Computed values

Crystal, Symmetry, Case, Method, Surface formation energy [J/m²]
L10 NiPt (110) surface, P4/mmm, 7.6 Å thick layer, PBEsol, 2.4